Calculated properties

[DFT-LDA] La4InTe3 (space group I4/mmm), Pb substituting for In, 1 in 4: density of states within about 0.4 eV of the Fermi level = 0.556 states/eV per atom